Calculated properties

## CaHfN2 in #141
DFT-HSE06 results
computed least direct gap: 1.07 eV
computed band gap with spin-orbit coupling: 1.02 eV

## Hg3BeSe4 in #121
DFT-HSE06 results
computed least direct gap: 0.76 eV
computed band gap with spin-orbit coupling: 0.63 eV